DFT-PBE predicts that the (110) surface of TaNbRu2 [P4/mmm] (4.3 Å film) has a work function of 4.34 eV.
DFT-r2SCAN gives the (112̄0) facet of hexagonal Ti₂GaAs₃ [P6̄m2, no. 187] (5.4 Å thick layer) a work function of 4.72 eV.
DFT-PBEsol predicts that the (101̄0) facet of trigonal V₂C [P3̄m1, no. 164] (5.0 Å thick layer) has a work function of 3.43 eV.
DFT-PBE predicts that the (100) facet of monoclinic Sc₂In₂AlN₅ [C2/m, no. 12] (4.6 Å thick layer) has a work function of 4.63 eV.
DFT-PBE predicts that the (112̄0) facet of hexagonal ordered Hf₀.₅Zr₀.₅ [P6̄m2, no. 187] (9.5 Å thick layer) has a work function of 3.14 eV.
DFT-PBE gives the (110) surface of Co [Fm-3m] (7.5 Å film) a work function of 4.36 eV. In the lab, Co (fcc, Fm-3m) shows a work function of 5 eV.
DFT-PBE predicts that the (001) facet of fcc Ti (6.2 Å thick layer) has a work function of 3.95 eV. Measurements on Ti (hcp, P63/mmc) find a work function of 4.33 eV.
DFT-r2SCAN gives the (010) facet of orthorhombic Al₂InGaTe₃Se [Immm, no. 71] (14.6 Å thick layer) a work function of 4.19 eV.
DFT-PBEsol predicts that the (101̄0) facet of hexagonal SrAs [P6̄2m, no. 189] (21.4 Å thick layer) has a work function of 2.69 eV.
DFT (LDA) predicts that the (100) facet of D022 TiAl₃ [I4/mmm, no. 139] (7.6 Å thick layer) has a work function of 4.55 eV.
DFT-PBE predicts that the (001) surface of alpha-MoSi2 [I4/mmm] (3.9 Å film) has a work function of 4.42 eV. In the lab, MoSi2 (I4/mmm) shows a work function of 4.73 eV.
DFT-r2SCAN gives the (010) facet of orthorhombic ordered Mg₀.₅Zn₀.₅O [Cmmm, no. 65] (3.9 Å thick layer) a work function of 4.88 eV.